DFT results

[transition-state theory on optB88-vdW//r²SCAN+rVV10] (110) face of tungsten with a half monolayer of atomic oxygen adsorbed in threefold hollow positions (2×1 periodicity), MoCl5 adsorbed on a full inhibitor layer of (dimethylamino)trimethylsilane (bound by SiMe3(NMe2) → SiC3H9* + C2H6N*; 1.2 per nm²), less one molecule per cell,, 1.70 nm² cell, gas at 10 Pa (remark: not checked against measurements; with estimated vibrations): log10 θ_eq of the intact molecule at 400 °C, neglecting reactions = 0.0
[transition-state theory on optB88-vdW//r²SCAN+rVV10] native cobalt oxide, modelled as wurtzite CoO(0001) with 5.7 bridging OH/nm², H2 adsorbed on a full inhibitor layer of bis(dimethylamino)dimethylsilane (bound by SiMe2(NMe2)2 + H* → SiC4H12N* + C2H7N; 2.8 per nm²), 1.40 nm² cell, gas at 10 Pa (remark: r2SCAN+rVV10 missed its lab check on layers' densities and losses; this method nearly closes the oxide's gap): log10 θ_eq of the intact molecule at 250 °C, neglecting reactions = -6.5
[transition-state theory on optB88-vdW//r²SCAN+rVV10] a-HfO2 (6.7 OH/nm²), tetrakis(dimethylamido)hafnium adsorbed on a full inhibitor layer of phenylphosphonic acid (bound by PhPO3H2 + OH* → PC6H5O3* + H* + H2O; 3.3 per nm²), less one molecule per cell,, 1.19 nm² cell, gas at 10 Pa (remark: not checked against measurements; one patch of a glass that a learned potential made; with estimated vibrations): log10 θ_eq of the intact molecule at 250 °C, neglecting reactions = -4.5
[transition-state theory on r²SCAN+rVV10] hydroxylated monoclinic ZrO2(-111), with 4.5 bridging OH per nm², carrying the product of O-H* + Mo(MeCp)(CO)2(NO) → O-Mo(CO)2(NO)* + MeCpH, H2 adsorbed, 1.33 nm² cell, gas at 10 Pa (remark: not checked against measurements; the reference surface relaxed to a lower form): log10 θ_eq of the intact molecule at 250 °C, neglecting reactions = -7.0
[transition-state theory on r²SCAN+rVV10] amorphous SiO2 with 4.1 OH per nm², HfCl4 adsorbed on a full inhibitor layer of phenol (bound by phenol + OH* → C6H5O* + H2O; 4.1 per nm²), less one molecule per cell,, 1.45 nm² cell, gas at 10 Pa (remark: not checked against measurements; one patch of a glass that a learned potential made; the slab has a lower form; with estimated vibrations): log10 θ_eq of the intact molecule at 250 °C, neglecting reactions = -7.4
[transition-state theory on rev-vdW-DF2//r²SCAN+rVV10] H-passivated 4H-SiC(0001) with one H atom per top-layer Si, tetrakis(tert-butoxo)hafnium adsorbed, 1.56 nm² cell, gas at 10 Pa (remark: not checked against measurements; on the hexagonally stacked one of this polytype's two terraces): log10 θ_eq of the intact molecule at 250 °C, neglecting reactions = -9.4
[transition-state theory on optB88-vdW//r²SCAN+rVV10] pristine TiN(100), tricarbonyl(trimethylenemethane)ruthenium adsorbed on a full inhibitor layer of 1,3-diisopropylimidazol-2-ylidene (bound by IiPr → C9H15N2* + ½ H2; 1.7 per nm²), 1.78 nm² cell, gas at 10 Pa (remark: not checked against measurements; its electronic state is in doubt; with estimated vibrations): log10 θ_eq of the intact molecule at 250 °C, neglecting reactions = -5.7
[transition-state theory on rev-vdW-DF2//r²SCAN+rVV10] amorphous Ta2O5 with 4.7 OH per nm², carrying the product of O-H* + Ru(acac)3 → O-Ru(acac)2* + Hacac, H2 adsorbed, 1.27 nm² cell, gas at 10 Pa (remark: not checked against measurements; a structure isn't fully relaxed; one patch of a glass that a learned potential made; the slab has a lower form): log10 θ_eq of the intact molecule at 250 °C, neglecting reactions = -5.2
[transition-state theory on rev-vdW-DF2//r²SCAN+rVV10] amorphous MoO3 with 4.1 OH/nm² (model of the native oxide on Mo), MoO2Cl2 adsorbed on a full inhibitor layer of bis(dimethylamino)dimethylsilane (bound by SiMe2(NMe2)2 + H* → SiC4H12N* + C2H7N; 2.0 per nm²), 1.46 nm² cell, gas at 10 Pa (remark: not checked against measurements; one patch of a glass that a learned potential made; with estimated vibrations): log10 θ_eq of the intact molecule at 400 °C, neglecting reactions = -9.6
[transition-state theory on r²SCAN+rVV10] wurtzite ZnO(0001) surface hydroxylated with 5.6 OH/nm² at bridging sites, tetrakis(dimethylamido)hafnium adsorbed on a full inhibitor layer of aniline (bound by aniline + OH* → C6H6N* + H2O; 4.9 per nm²), 1.44 nm² cell, gas at 10 Pa (remark: not checked against measurements; the polar slab has an unscreened field; with estimated vibrations): log10 θ_eq of the intact molecule at 250 °C, neglecting reactions = -9.4
[transition-state theory on optB88-vdW//r²SCAN+rVV10] clean Rh(111) surface, bis(ethylcyclopentadienyl)ruthenium adsorbed, 0.99 nm² cell, gas at 10 Pa (remark: not checked against measurements; crowded by its periodic images; its electronic state is in doubt; r2SCAN+rVV10's magnetism here may be an artefact; the adsorbed molecule has a nearly broken bond): log10 θ_eq of the intact molecule at 250 °C, neglecting reactions = 0.0
[transition-state theory on r²SCAN+rVV10] clean Cu(111) surface, (cyclopentadienyl)tris(dimethylamido)hafnium adsorbed on a full inhibitor layer of (dimethylamino)dimethyl(octyl)silane (bound by SiMe2(nOct)(NMe2) → SiC12H28N* + ½ H2; 1.3 per nm²), less one molecule per cell,, 1.48 nm² cell, gas at 10 Pa (remark: not checked against measurements; with estimated vibrations): log10 θ_eq of the intact molecule at 250 °C, neglecting reactions = -2.4
[transition-state theory on r²SCAN+rVV10] rutile SnO2(110) with 4.7 nm⁻² terminal OH and 4.7 nm⁻² bridging OH, HfCl4 adsorbed on a full inhibitor layer of (dimethylamino)trimethylsilane (bound by SiMe3(NMe2) + H* → SiC3H9* + C2H7N; 2.3 per nm²), 1.29 nm² cell, gas at 10 Pa (remark: not checked against measurements; sensitive to the slab's thickness; with estimated vibrations): log10 θ_eq of the intact molecule at 250 °C, neglecting reactions = -10.5
[transition-state theory on optB88-vdW//r²SCAN+rVV10] a-WO3 (4.1 OH nm⁻²), modelling the native oxide of tungsten, bearing the surface product of O-H* + MoCl5 → O-MoCl4* + HCl, H2 adsorbed, 1.46 nm² cell, gas at 10 Pa (remark: not checked against measurements; one patch of a glass that a learned potential made; the precursor's own reaction is doubtful): log10 θ_eq of the intact molecule at 250 °C, neglecting reactions = -6.6
[transition-state theory on HSE06-D3(BJ)//r²SCAN+rVV10] amorphous Si3N4, surface groups: 4.3 NH2/nm² + 4.3 NH/nm², tricarbonyl(trimethylenemethane)ruthenium adsorbed on a full inhibitor layer of 1,2-ethanedithiol (bound by ethanedithiol + NH2* → C2H5S2* + NH3; 3.4 per nm²), less one molecule per cell,, 1.16 nm² cell, gas at 10 Pa (remark: not checked against measurements; one patch of a glass that a learned potential made; the reference layer relaxed to a lower form; the slab has a lower form; with estimated vibrations): log10 θ_eq of the intact molecule at 250 °C, neglecting reactions = -6.4
[transition-state theory on optB88-vdW//r²SCAN+rVV10] clean Co(0001) surface, MoCl5 adsorbed on a full inhibitor layer of butylphosphonic acid (bound by BuPO3H2 → PC4H10O3* + ½ H2; 5.4 per nm²), less one molecule per cell,, 1.47 nm² cell, gas at 10 Pa (remark: not checked against measurements; each molecule is taken to wait as the bound ion; it binds more strongly between the inhibitors; the adsorbed precursor is ionized, so this holds only at about one per cell; with estimated vibrations): log10 θ_eq of the intact molecule at 400 °C, neglecting reactions = -2.9
[transition-state theory on HSE06-D3(BJ)//r²SCAN+rVV10] a-Si2N2O surface with 1.7 NH2 nm⁻², 3.4 OH nm⁻² and 3.4 NH nm⁻², bis(ethylcyclopentadienyl)ruthenium adsorbed on a full inhibitor layer of (dimethylamino)trimethylsilane (bound by SiMe3(NMe2) + H* → SiC3H9* + C2H7N; 2.5 per nm²), less one molecule per cell,, 1.18 nm² cell, gas at 10 Pa (remark: not checked against measurements; one patch of a glass that a learned potential made; the slab has a lower form; with estimated vibrations): log10 θ_eq of the intact molecule at 250 °C, neglecting reactions = -7.4
[transition-state theory on optB88-vdW//r²SCAN+rVV10] disordered RuO2 layer on Ru(0001), with 3.8 OH per nm² (a model of ruthenium's native oxide), bis(ethylcyclopentadienyl)ruthenium adsorbed on a full inhibitor layer of butylphosphonic acid (bound by BuPO3H2 + OH* → PC4H10O3* + H2O; 3.8 per nm²), 1.57 nm² cell, gas at 10 Pa (remark: not checked against measurements; its electronic state is in doubt; one patch of a glass that a learned potential made; with estimated vibrations): log10 θ_eq of the intact molecule at 250 °C, neglecting reactions = -4.4
[transition-state theory on optB88-vdW//r²SCAN+rVV10] clean Mo(110) surface, Mo(CO)6 adsorbed on a full inhibitor layer of butyltrihydroxysilane (bound by Si(nBu)(OH)3 → SiC4H11O3* + ½ H2; 5.2 per nm²), 1.54 nm² cell, gas at 10 Pa (remark: not checked against measurements; the reference layer relaxed to a lower form; with estimated vibrations): log10 θ_eq of the intact molecule at 250 °C, neglecting reactions = -8.2
[transition-state theory on optB88-vdW//r²SCAN+rVV10] clean Ir(111) surface, MoCl5 adsorbed on a full inhibitor layer of aniline (bound by aniline → aniline*; 1.3 per nm²), 1.59 nm² cell, gas at 10 Pa (remark: not checked against measurements; with estimated vibrations): log10 θ_eq of the intact molecule at 400 °C, neglecting reactions = 0.0
[transition-state theory on r²SCAN+rVV10] clean Pt(111) surface, H2O adsorbed on a full inhibitor layer of trimethoxy(propyl)silane (bound by Si(nPr)(OMe)3 → SiC6H15O3* + ½ H2; 1.8 per nm²), 1.67 nm² cell, gas at 10 Pa (remark: this method missed its lab check on layers' densities and losses): log10 θ_eq of the intact molecule at 250 °C, neglecting reactions = -6.0
[transition-state theory on optB88-vdW//r²SCAN+rVV10] clean Ru(0001) surface, bis(ethylcyclopentadienyl)ruthenium adsorbed on a full inhibitor layer of (tert-butyl)(dimethylamino)dimethylsilane (bound by SiMe2(tBu)(NMe2) → SiC8H20N* + ½ H2; 1.9 per nm²), less one molecule per cell,, 1.57 nm² cell, gas at 10 Pa (remark: not checked against measurements; the inhibitors move aside, over an unknown barrier; with estimated vibrations): log10 θ_eq of the intact molecule at 250 °C, neglecting reactions = 0.0
[transition-state theory on rev-vdW-DF2//r²SCAN+rVV10] amorphous Al2O3 with 7.2 OH per nm², carrying the product of O-H* + MoOF4 → O-MoOF3* + HF, H2 adsorbed, 1.11 nm² cell, gas at 10 Pa (remark: not checked against measurements; one patch of a glass that a learned potential made; the slab has a lower form): log10 θ_eq of the intact molecule at 250 °C, neglecting reactions = -8.1